Simulation summary

Compound	System	Theory	Remark	Shortest Ga–O bond length [Å]	Ga-O bond length (max) [Å]	Distance from surface Ga to the bonded F atom of the adsorbate [Å]
bare, unpassivated amorphous InGaZnO4	surface Ga atom (bonded to 3 O, and to F of the adsorbate; 1.8 Å below the adsorbate-free surface's top heavy atom) beside reacted XeF2 (split into Xe (on Zn) and 2 × F (on Ga)), adsorbed at a surface density of 0.86 × 10¹⁴ per cm²	r2SCAN+rVV10	one small patch, and a learned potential made the glass; other products may be lower	1.80	1.90	1.76